Calculated properties

formula	space group	system	theory	remark	formation energy relative to that of F's most stable site (extreme Ni-rich limit, where a native defect costs no energy) [eV]	formation energy relative to that of F's most stable site (extreme Al-rich limit, where a native defect costs no energy) [eV]	formation energy relative to that of F's most stable site (chemical potentials midway between their two extremes) [eV]
trigonal intermetallic Ni₂Al₃	#164	F interstitial (Fᵢ), having pushed one Ni off its site	RPBE	not checked against measurements; a lower pair with a displaced host atom isn't counted	0.00	0.64	0.20